Calculated properties

a (10-10)-oriented trigonal NiPd<sub>2</sub>Te<sub>6</sub> surface (space group No. 162) (6.0 Å film) was studied in r2SCAN meta-GGA, where its density of electronic states g(E) within roughly 0.2 eV on either side of the Fermi level equals 0.552 states/eV per atom. Within HSE06 hybrid DFT, the (10-10) surface of Pd3Au3Ga2 (space group P-62m) (6.1 Å film) is found to have a density of electronic states g(E) within roughly 0.2 eV on either side of the Fermi level of 0.266 states/eV per atom. The (110) surface of Ti3Ru2 (space group P4/mmm) (6.5 Å film) was studied in r2SCAN+D3(BJ)-ATM, where its density of electronic states g(E) within roughly 0.2 eV on either side of the Fermi level equals 0.841 states/eV per atom. a (0001)-oriented rhombohedral Sn<sub>2</sub>Pd<sub>4</sub>Mg surface (space group No. 166) (14.5 Å film) was studied in r2SCAN meta-GGA, where its density of electronic states g(E) within roughly 0.2 eV on either side of the Fermi level equals 0.468 states/eV per atom. The (001) surface of Ca3Pd2As4 (space group C2/m) (16.1 Å film) was studied in optB88-vdW, where its density of electronic states g(E) within roughly 0.2 eV on either side of the Fermi level equals 0.434 states/eV per atom. a (010)-oriented monoclinic IrScO<sub>4</sub> surface (space group No. 14) (7.6 Å film) was studied in r2SCAN+rVV10, where its density of electronic states g(E) within roughly 0.2 eV on either side of the Fermi level equals 0.453 states/eV per atom. A (100)-oriented film of Ti<sub>2</sub>HfO (about 9 Å thick (on the ordered crystal's own axes)) was studied in HSEsol+SOC, where its density of electronic states g(E) within roughly 0.2 eV on either side of the Fermi level equals 0.383 states/eV per atom. a (10-10)-oriented hexagonal Al<sub>3</sub>Ga<sub>2</sub>IrSc<sub>3</sub> surface (space group No. 189) (17.2 Å film) was studied in r2SCAN meta-GGA, where its density of electronic states g(E) within roughly 0.2 eV on either side of the Fermi level equals 0.477 states/eV per atom. The (0001) surface of Ag2CuAl2 (space group R-3m) (10.7 Å film) was studied in EV93 (remark: doubtful), where its density of electronic states g(E) within roughly 0.2 eV on either side of the Fermi level equals 0.279 states/eV per atom. Within DFT (PBEsol), hexagonal AlIrLa (space group No. 189) is found to have a density of electronic states g(E) within roughly 0.2 eV on either side of the Fermi level of 0.715 states/eV per atom, a polycrystalline shear modulus in the Voigt-Reuss-Hill approximation of 35.93 GPa, a Hill Young's modulus E<sub>H</sub> of 97.34 GPa, an elastic modulus C<sub>11</sub> of 140.1 GPa, an elastic modulus C<sub>12</sub> of 79.80 GPa and an elastic modulus C<sub>13</sub> of 101.6 GPa. A (001)-oriented film of Ni<sub>2</sub>Fe (about 9 Å thick, with Co for the outermost Fe) was studied in HSE06 hybrid DFT, where its density of electronic states g(E) within roughly 0.2 eV on either side of the Fermi level equals 0.227 states/eV per atom, its spin polarization near the Fermi level equals -17.30 % and its maximum spin magnetic moment on a single atom equals 3.334 μ_B. Within DFT-LDA, a (100)-oriented monoclinic ordered Zr<sub>0.5</sub>Ti<sub>0.5</sub>Ge<sub>0.5</sub>Si<sub>1.5</sub> surface (space group No. 5) (4.3 Å film) (remark: doubtful) is found to have a density of electronic states g(E) within roughly 0.2 eV on either side of the Fermi level of 0.485 states/eV per atom. The (100) surface of FeIr2Rh (space group I4/mmm) (7.6 Å film) was studied in r2SCAN meta-GGA, where its density of electronic states g(E) within roughly 0.2 eV on either side of the Fermi level equals 0.958 states/eV per atom, its spin polarization near the Fermi level equals -10.41 % and its maximum spin magnetic moment on a single atom equals 3.374 μ_B. tetragonal Cu<sub>2</sub>NiRh (space group No. 119) was studied in r2SCAN meta-GGA, where its density of electronic states g(E) within roughly 0.2 eV on either side of the Fermi level equals 0.736 states/eV per atom, its mean carrier speed at the Fermi energy equals 2.739 10⁵ m/s, its spin polarization near the Fermi level equals -44.26 %, its polycrystalline shear modulus in the Voigt-Reuss-Hill approximation equals 69.89 GPa, its Hill Young's modulus E<sub>H</sub> equals 187.6 GPa and its elastic modulus C<sub>11</sub> equals 248.6 GPa. Within vdW-DF3-opt2, the (10-10) surface of Nb6CN2 (space group P-31m) (4.6 Å film) is found to have a density of electronic states g(E) within roughly 0.2 eV on either side of the Fermi level of 0.740 states/eV per atom. a (001)-oriented orthorhombic SnZr<sub>3</sub> surface (space group No. 63) (5.1 Å film) was studied in r2SCAN meta-GGA, where its density of electronic states g(E) within roughly 0.2 eV on either side of the Fermi level equals 1.154 states/eV per atom. a (10-10)-oriented trigonal Sc<sub>3</sub>As<sub>2</sub>S surface (space group No. 164) (16.3 Å film) was studied in HSE06 hybrid DFT, where its density of electronic states g(E) within roughly 0.2 eV on either side of the Fermi level equals 0.376 states/eV per atom. Within DFT (PBEsol), the (010) surface of NiAu5In4 (space group C2/m) (8.0 Å film) is found to have a density of electronic states g(E) within roughly 0.2 eV on either side of the Fermi level of 0.385 states/eV per atom. Within r2SCAN+rVV10, a (0001)-oriented rhombohedral Sn<sub>12</sub>CuAu<sub>6</sub> surface (space group No. 148) (7.6 Å film) is found to have a density of electronic states g(E) within roughly 0.2 eV on either side of the Fermi level of 0.407 states/eV per atom. a (100)-oriented tetragonal Cu<sub>2</sub>MnMgS<sub>4</sub> surface (space group No. 121) (10.6 Å film) was studied in r2SCAN+rVV10, where its density of electronic states g(E) within roughly 0.2 eV on either side of the Fermi level equals 0.292 states/eV per atom, its spin polarization near the Fermi level equals 99.12 % and its maximum spin magnetic moment on a single atom equals 4.059 μ_B. Within HSE06 hybrid DFT, hexagonal AlTaTi (space group No. 194) is found to have a density of electronic states g(E) within roughly 0.2 eV on either side of the Fermi level of 0.215 states/eV per atom. A (001) slab of padmaite (BiPdSe) (12.8 Å film) was studied in MGGAC, where its density of electronic states g(E) within roughly 0.2 eV on either side of the Fermi level equals 0.347 states/eV per atom. a (100)-oriented tetragonal Ga<sub>3</sub>IrCa surface (space group No. 107) (8.4 Å film) was studied in DFT-LDA, where its density of electronic states g(E) within roughly 0.2 eV on either side of the Fermi level equals 0.557 states/eV per atom. Within vdW-DF-cx, a (11-20)-oriented hexagonal ordered Ta<sub>0.5</sub>Nb<sub>0.5</sub>N surface (space group No. 187) (7.3 Å film) is found to have a density of electronic states g(E) within roughly 0.2 eV on either side of the Fermi level of 0.523 states/eV per atom. The (110) surface of Y2PdGa (space group P4/mmm) (12.4 Å film) was studied in DFT (PBEsol) (remark: doubtful), where its density of electronic states g(E) within roughly 0.2 eV on either side of the Fermi level equals 0.667 states/eV per atom. a (311)-oriented L12 Rh<sub>3</sub>Sc surface (7.0 Å film) was studied in DFT-LDA, where its density of electronic states g(E) within roughly 0.2 eV on either side of the Fermi level equals 1.193 states/eV per atom. The (100) surface of Co2B (space group I4/mcm) (4.9 Å film) was studied in HSE06 hybrid DFT, where its density of electronic states g(E) within roughly 0.2 eV on either side of the Fermi level equals 0.098 states/eV per atom, its spin polarization near the Fermi level equals 82.16 % and its maximum spin magnetic moment on a single atom equals 1.796 μ_B. Within r2SCAN meta-GGA, a (100)-oriented tetragonal AgPdCaSi<sub>2</sub> surface (space group No. 119) (4.2 Å film) (remark: doubtful) is found to have a density of electronic states g(E) within roughly 0.2 eV on either side of the Fermi level of 0.374 states/eV per atom. Within DFT (PBEsol), monoclinic CuMg<sub>3</sub>Sr (space group No. 11) is found to have a density of electronic states g(E) within roughly 0.2 eV on either side of the Fermi level of 0.544 states/eV per atom. Within WC, a (100)-oriented orthorhombic AlRu<sub>3</sub>Sc<sub>2</sub> surface (space group No. 65) (10.8 Å film) is found to have a density of electronic states g(E) within roughly 0.2 eV on either side of the Fermi level of 0.981 states/eV per atom. Within optB88-vdW, a (110)-oriented tetragonal MoNbN surface (space group No. 129) (8.7 Å film) is found to have a density of electronic states g(E) within roughly 0.2 eV on either side of the Fermi level of 0.492 states/eV per atom. Within r2SCAN meta-GGA, orthorhombic Au<sub>3</sub>YCa<sub>2</sub> (space group No. 65) is found to have a density of electronic states g(E) within roughly 0.2 eV on either side of the Fermi level of 0.581 states/eV per atom.